According to r²SCAN, MnFe3B4 (manganese iron boride) (#6) (+1% (001) biaxial strain) has a near-Fermi-level density of states (DOS, window half-width ≈ 0.2 eV) of 0.547 states/eV per atom, a spin polarisation in the vicinity of the Fermi level of -20.39 % and a maximum local spin moment of 2.326 Bohr magnetons. At the GGA-PBE level, fcc Cu shows a near-Fermi-level density of states (DOS, window half-width ≈ 0.2 eV) of 0.293 states/eV per atom, a mean Fermi velocity ⟨vF⟩ of 11.25 10⁵ m/s, a VRH shear modulus G of 59.07 GPa, an isotropic Young's modulus in the Voigt–Reuss–Hill (VRH) scheme of 156.9 GPa, a single-crystal elastic constant C11 of 193.4 GPa and a single-crystal elastic constant C12 of 131.0 GPa. As measured, Cu (Fm-3m) has a shear modulus of 48.3 GPa (293 K, 99.9% purity), a Young's modulus of 129.8 GPa (isotropic), a C11 of 168.4 GPa (fcc) and a C12 of 122.1 GPa (single crystal, 298 K). According to LDA, intermetallic LuAl3 (#221) (fixed ScAl3 cell) has a near-Fermi-level density of states (DOS, window half-width ≈ 0.2 eV) of 0.287 states/eV per atom and a mean Fermi velocity ⟨vF⟩ of 8.211 10⁵ m/s. At the PW91 level, Hf2ZrMoSi4 (Pmmm) shows a near-Fermi-level density of states (DOS, window half-width ≈ 0.2 eV) of 0.572 states/eV per atom. According to r²SCAN, intermetallic TaW5Mo2 (#6) (+2% (010) biaxial strain) has a near-Fermi-level density of states (DOS, window half-width ≈ 0.2 eV) of 0.394 states/eV per atom. At the revTPSS level, intermetallic CdPb (#187) shows a near-Fermi-level density of states (DOS, window half-width ≈ 0.2 eV) of 0.451 states/eV per atom. According to GGA-PBE, SrNbO3 (P4/mbm) (on the lattice of SrRuO3) has a near-Fermi-level density of states (DOS, window half-width ≈ 0.2 eV) of 0.247 states/eV per atom. At the LDA level, ordered Sn2.5Ge0.5C2 (#160) (+1.5% equibiaxial strain in (0001), other strain components zero) shows a near-Fermi-level density of states (DOS, window half-width ≈ 0.2 eV) of 0.176 states/eV per atom. According to LAK, Sr2LaTaAs4 (strontium lanthanum tantalum arsenide) (#12) has a near-Fermi-level density of states (DOS, window half-width ≈ 0.2 eV) of 0.129 states/eV per atom. At the TPSS level, ordered Hf0.5Ti0.5N (#129) shows a near-Fermi-level density of states (DOS, window half-width ≈ 0.2 eV) of 0.400 states/eV per atom. At the GGA-PBE level, a sheet of TiSeTe (on the lattice of MoSeTe) shows a near-Fermi-level density of states (DOS, window half-width ≈ 0.2 eV) of 0.608 states/eV per atom. According to GGA-PBE, ZrSi3C2Ge2 (#156) has a near-Fermi-level density of states (DOS, window half-width ≈ 0.2 eV) of 0.374 states/eV per atom. According to PBE+rVV10L, V2H (vanadium hydride) (#12) (+2% (001) biaxial strain) has a near-Fermi-level density of states (DOS, window half-width ≈ 0.2 eV) of 0.680 states/eV per atom and a mean Fermi velocity ⟨vF⟩ of 3.526 10⁵ m/s. According to r²SCAN, bcc Au has a near-Fermi-level density of states (DOS, window half-width ≈ 0.2 eV) of 0.273 states/eV per atom, a mean Fermi velocity ⟨vF⟩ of 14.65 10⁵ m/s, a single-crystal elastic constant C11 of 147.3 GPa, a single-crystal elastic constant C12 of 157.2 GPa and a single-crystal elastic constant C44 of 56.33 GPa. According to GGA-PBE, PtNi3Ge4 (Cmmm) (at 2 GPa) has a near-Fermi-level density of states (DOS, window half-width ≈ 0.2 eV) of 0.481 states/eV per atom. According to r²SCAN, PdNiGeSi (Pm) (+4.5% biaxial strain in the (001) plane, other dimensions held) has a near-Fermi-level density of states (DOS, window half-width ≈ 0.2 eV) of 0.258 states/eV per atom.